According to PET-MAD-S 1.6+D3(BJ) (machine-learned potential), KSbS2 in C2/c (+0.75% uniaxial strain along [010]) has a volume per atom of 29 A^3/atom.
At the MACE-MPA-0 (machine-learned potential) level, ScZrTi2P2 in I4mm, No. 107 shows a volume per atom of 16 A^3/atom.
At the GGA-PBEsol level, LuSc3Hf2C4 in C2, No. 5 shows a volume per atom of 15 A^3/atom.
According to PET-MAD-S 1.6 (machine-learned potential), Pd3In in R-3m, No. 166 has a volume per atom of 16 A^3/atom.